DFT results

Fe2MoAl in Fm-3m by Meep, on r²SCAN => dense-line contrast of the mask 94.7 %, mask-induced best-focus difference between two pitches 7.9 nm
Ba6Rh2Ag in P-31m by Meep, on r²SCAN+rVV10 => dense-line contrast of the mask 95.9 %, mask-induced best-focus difference between two pitches 13.8 nm